O-substituted TiN(100) (2.8 O per nm² on N sites), initially bare, recoil ejection of TiO from the surface, kick along the outward normal to the group TiO as a whole with ligands that it shared with its neighbours, which has 3 Ti-N, 1 Ti-O and 4 O-Ti bonds to the surface and whose Ti lies 0.22 Å below the highest atom, 0.71 nm² cell at 0 K, one trajectory after a recoil of 11.07 eV by r2SCAN molecular dynamics -> force on TiO at 103.59 fs (positive back toward the surface) 0.52 eV/Å, force on TiO at 128.36 fs (positive back toward the surface) 0.15 eV/Å